Computed values

With r2SCAN with spin–orbit coupling, we obtain for PtLi2 (No. 191) (remark: not checked against measurements; the phonons aren't converged; the lattice has imaginary phonons at 295 K in one or more functionals) a product of bulk resistivity and electron mean free path for current along a, with constant mean free path of 30.1 ×10⁻¹⁶ Ω m², a ρλ along the c axis at constant λ of 6.67 ×10⁻¹⁶ Ω m² and a direction-averaged ρ₀λ product (constant mean free path approximation) of 13.9 ×10⁻¹⁶ Ω m².

With r²SCAN, we obtain for AlB2-type scandium diboride (crystal structure from r2SCAN) a product of bulk resistivity and electron mean free path for current along a, with constant mean free path of 9.97 ×10⁻¹⁶ Ω m², a ρλ along the c axis at constant λ of 12.1 ×10⁻¹⁶ Ω m² and a ρλ product (constant mean free path, from the direction-averaged conductivity) of 10.6 ×10⁻¹⁶ Ω m².

With HSE06, we obtain for TiCr2 (Fd-3m) (remark: not checked against measurements; this method has a lower state, which isn't used) a ρ₀λ product (constant mean free path approximation) of 13.5 ×10⁻¹⁶ Ω m².

With PBEsol, we obtain for InPd2La2 (No. 127) (crystal structure from r2SCAN) a product of bulk resistivity and electron mean free path for current along a, with constant mean free path of 18.9 ×10⁻¹⁶ Ω m², a ρλ along the c axis at constant λ of 17.6 ×10⁻¹⁶ Ω m² and a ρλ product (constant mean free path, from the direction-averaged conductivity) of 18.4 ×10⁻¹⁶ Ω m².

With r2SCAN with spin–orbit coupling, we obtain for In (I4/mmm) (r2SCAN structure) a product of bulk resistivity and electron mean free path for current along a, with constant mean free path of 7.66 ×10⁻¹⁶ Ω m², a ρλ along the c axis at constant λ of 7.18 ×10⁻¹⁶ Ω m² and a ρλ product (constant mean free path, from the direction-averaged conductivity) of 7.49 ×10⁻¹⁶ Ω m².

Calculations on Zn3Ni2Ca (No. 191) (crystal structure from r2SCAN) with r²SCAN yield a product of bulk resistivity and electron mean free path for current along a, with constant mean free path of 16.5 ×10⁻¹⁶ Ω m², a ρλ along the c axis at constant λ of 8.15 ×10⁻¹⁶ Ω m² and a ρλ product (constant mean free path, from the direction-averaged conductivity) of 12.3 ×10⁻¹⁶ Ω m².

Calculations on fcc caesium (crystal structure from r2SCAN) with HSE06 yield a ρ₀λ product (constant mean free path approximation) of 31.6 ×10⁻¹⁶ Ω m².

With TASK, we obtain for NiAs-type rhodium monotelluride (remark: not checked against measurements) a product of bulk resistivity and electron mean free path for current along a, with constant mean free path of 12.3 ×10⁻¹⁶ Ω m², a ρλ along the c axis at constant λ of 7.88 ×10⁻¹⁶ Ω m² and a direction-averaged ρ₀λ product (constant mean free path approximation) of 10.4 ×10⁻¹⁶ Ω m².

Calculations on IrMo3 (No. 223) with RPBE (remark: not checked against measurements; the phonons aren't converged; the lattice has imaginary phonons at 295 K in one or more functionals) yield a ρ₀λ product (constant mean free path approximation) of 8.64 ×10⁻¹⁶ Ω m².

Calculations on Cu3Au-type Cu3Pd with r²SCAN (remark: not checked against measurements) yield a ρ₀λ product (constant mean free path approximation) of 8.09 ×10⁻¹⁶ Ω m².

Calculations on IrNb (No. 51) (crystal structure from r²SCAN, cell edges b, c, a in order of increasing length) with LAK yield a product of bulk resistivity and electron mean free path for current along a, with constant mean free path of 11.0 ×10⁻¹⁶ Ω m², a (ρ₀λ)_b, constant mean free path of 6.61 ×10⁻¹⁶ Ω m², a ρλ along the c axis at constant λ of 8.87 ×10⁻¹⁶ Ω m² and a ρλ product (constant mean free path, from the direction-averaged conductivity) of 8.45 ×10⁻¹⁶ Ω m².

Calculations on Pd2Y3Si3 (No. 63) (structure optimized with r2SCAN, axes chosen so that c > b > a) with HSE06 yield a product of bulk resistivity and electron mean free path for current along a, with constant mean free path of 25.7 ×10⁻¹⁶ Ω m², a (ρ₀λ)_b, constant mean free path of 24.9 ×10⁻¹⁶ Ω m², a ρλ along the c axis at constant λ of 90.6 ×10⁻¹⁶ Ω m² and a ρλ product (constant mean free path, from the direction-averaged conductivity) of 33.3 ×10⁻¹⁶ Ω m².

With r²SCAN, we obtain for hexagonal dipalladium silicide (remark: not checked against measurements; the phonons aren't converged) a product of bulk resistivity and electron mean free path for current along a, with constant mean free path of 21.9 ×10⁻¹⁶ Ω m², a ρλ along the c axis at constant λ of 14.3 ×10⁻¹⁶ Ω m² and a direction-averaged ρ₀λ product (constant mean free path approximation) of 18.6 ×10⁻¹⁶ Ω m².

Calculations on SnCu2Te3 (No. 44) (r2SCAN cell and atomic positions, with b > c > a) with r²SCAN (remark: without dispersion, so weakly bound layers or chains may lie too far apart; its Fermi surface is small, so slight doping could change this greatly; it has a gap, or nearly one, in some functional, so may be no metal) yield a product of bulk resistivity and electron mean free path for current along a, with constant mean free path of 174 ×10⁻¹⁶ Ω m², a (ρ₀λ)_b, constant mean free path of 408 ×10⁻¹⁶ Ω m², a ρλ along the c axis at constant λ of 246 ×10⁻¹⁶ Ω m² and a ρλ product (constant mean free path, from the direction-averaged conductivity) of 244 ×10⁻¹⁶ Ω m².

Calculations on NiAs-type ScTe (P63/mmc) (r2SCAN structure) with r²SCAN (remark: without dispersion, so weakly bound layers or chains may lie too far apart) yield a product of bulk resistivity and electron mean free path for current along a, with constant mean free path of 28.0 ×10⁻¹⁶ Ω m², a ρλ along the c axis at constant λ of 12.6 ×10⁻¹⁶ Ω m² and a ρλ product (constant mean free path, from the direction-averaged conductivity) of 19.9 ×10⁻¹⁶ Ω m².

With LAK, we obtain for Zn7Mo (No. 225) (crystal structure from r2SCAN) a ρ₀λ product (constant mean free path approximation) of 15.5 ×10⁻¹⁶ Ω m².

Calculations on rock salt titanium(IV) carbide (crystal structure from r2SCAN) with r²SCAN yield a ρ₀λ product (constant mean free path approximation) of 23.3 ×10⁻¹⁶ Ω m².

With HSE06, we obtain for titanium(III) phosphide (TiP) (No. 194) (crystal structure from r2SCAN) a product of bulk resistivity and electron mean free path for current along a, with constant mean free path of 21.3 ×10⁻¹⁶ Ω m², a ρλ along the c axis at constant λ of 31.0 ×10⁻¹⁶ Ω m² and a ρλ product (constant mean free path, from the direction-averaged conductivity) of 23.8 ×10⁻¹⁶ Ω m².

Calculations on Al4Sr10Si6O (No. 71) (structure optimized with r2SCAN, axes chosen so that c > b > a) with r²SCAN yield a product of bulk resistivity and electron mean free path for current along a, with constant mean free path of 40.1 ×10⁻¹⁶ Ω m², a (ρ₀λ)_b, constant mean free path of 1550 ×10⁻¹⁶ Ω m², a ρλ along the c axis at constant λ of 1170 ×10⁻¹⁶ Ω m² and a ρλ product (constant mean free path, from the direction-averaged conductivity) of 113 ×10⁻¹⁶ Ω m².

Calculations on NiMoP (No. 189) (crystal structure from r2SCAN) with HSE06 yield a product of bulk resistivity and electron mean free path for current along a, with constant mean free path of 16.3 ×10⁻¹⁶ Ω m², a ρλ along the c axis at constant λ of 18.0 ×10⁻¹⁶ Ω m² and a ρλ product (constant mean free path, from the direction-averaged conductivity) of 16.8 ×10⁻¹⁶ Ω m².

Calculations on TlPd3H (No. 221) (crystal structure from r2SCAN) with r2SCAN with spin–orbit coupling yield a ρ₀λ product (constant mean free path approximation) of 47.4 ×10⁻¹⁶ Ω m².

With RPBE, we obtain for Rh3LuB2 (No. 191) (remark: not checked against measurements) a product of bulk resistivity and electron mean free path for current along a, with constant mean free path of 33.1 ×10⁻¹⁶ Ω m², a ρλ along the c axis at constant λ of 5.82 ×10⁻¹⁶ Ω m² and a direction-averaged ρ₀λ product (constant mean free path approximation) of 12.9 ×10⁻¹⁶ Ω m².

With PBEsol, we obtain for Hf3Si2 (No. 127) (crystal structure from r2SCAN) a product of bulk resistivity and electron mean free path for current along a, with constant mean free path of 15.7 ×10⁻¹⁶ Ω m², a ρλ along the c axis at constant λ of 11.1 ×10⁻¹⁶ Ω m² and a ρλ product (constant mean free path, from the direction-averaged conductivity) of 13.8 ×10⁻¹⁶ Ω m².

Calculations on IrZrSi (No. 62) (r²SCAN meta-GGA geometry, axes labelled c, a, b from longest to shortest) with r2SCAN with spin–orbit coupling yield a product of bulk resistivity and electron mean free path for current along a, with constant mean free path of 27.6 ×10⁻¹⁶ Ω m², a (ρ₀λ)_b, constant mean free path of 18.1 ×10⁻¹⁶ Ω m², a ρλ along the c axis at constant λ of 16.6 ×10⁻¹⁶ Ω m² and a ρλ product (constant mean free path, from the direction-averaged conductivity) of 19.8 ×10⁻¹⁶ Ω m².

With LAK, we obtain for Na2Li5Sn4 (R-3m) (r2SCAN structure) a product of bulk resistivity and electron mean free path for current along a, with constant mean free path of 25.1 ×10⁻¹⁶ Ω m², a ρλ along the c axis at constant λ of 543 ×10⁻¹⁶ Ω m² and a ρλ product (constant mean free path, from the direction-averaged conductivity) of 36.8 ×10⁻¹⁶ Ω m².

With PBEsol, we obtain for L12 InMg3 (No. 221) (crystal structure from r2SCAN) a ρ₀λ product (constant mean free path approximation) of 9.03 ×10⁻¹⁶ Ω m².

With PBEsol, we obtain for AlZr2 (No. 140) (crystal structure from r2SCAN) a product of bulk resistivity and electron mean free path for current along a, with constant mean free path of 14.6 ×10⁻¹⁶ Ω m², a ρλ along the c axis at constant λ of 9.25 ×10⁻¹⁶ Ω m² and a ρλ product (constant mean free path, from the direction-averaged conductivity) of 12.2 ×10⁻¹⁶ Ω m².

With r2SCAN with spin–orbit coupling, we obtain for SnZnCa (No. 194) (crystal structure from r2SCAN) a product of bulk resistivity and electron mean free path for current along a, with constant mean free path of 91.8 ×10⁻¹⁶ Ω m², a ρλ along the c axis at constant λ of 314 ×10⁻¹⁶ Ω m² and a ρλ product (constant mean free path, from the direction-averaged conductivity) of 120 ×10⁻¹⁶ Ω m².

With r²SCAN, we obtain for NbPt3 (Pmmn) (r2SCAN structure, axes a < c < b) a product of bulk resistivity and electron mean free path for current along a, with constant mean free path of 12.7 ×10⁻¹⁶ Ω m², a (ρ₀λ)_b, constant mean free path of 11.9 ×10⁻¹⁶ Ω m², a ρλ along the c axis at constant λ of 26.6 ×10⁻¹⁶ Ω m² and a ρλ product (constant mean free path, from the direction-averaged conductivity) of 14.9 ×10⁻¹⁶ Ω m².

Calculations on L12 LuAl3 (crystal structure from r2SCAN) with PBEsol yield a ρ₀λ product (constant mean free path approximation) of 12.6 ×10⁻¹⁶ Ω m².

Calculations on Sc5Pt9Si7 (P-6) (r2SCAN structure) with r²SCAN yield a product of bulk resistivity and electron mean free path for current along a, with constant mean free path of 101 ×10⁻¹⁶ Ω m², a ρλ along the c axis at constant λ of 42.5 ×10⁻¹⁶ Ω m² and a ρλ product (constant mean free path, from the direction-averaged conductivity) of 69.4 ×10⁻¹⁶ Ω m².

Calculations on CoScB4 (No. 55) (r2SCAN-relaxed structure, c < a < b) with LAK yield a product of bulk resistivity and electron mean free path for current along a, with constant mean free path of 17.7 ×10⁻¹⁶ Ω m², a (ρ₀λ)_b, constant mean free path of 18.3 ×10⁻¹⁶ Ω m², a ρλ along the c axis at constant λ of 21.6 ×10⁻¹⁶ Ω m² and a ρλ product (constant mean free path, from the direction-averaged conductivity) of 19.1 ×10⁻¹⁶ Ω m².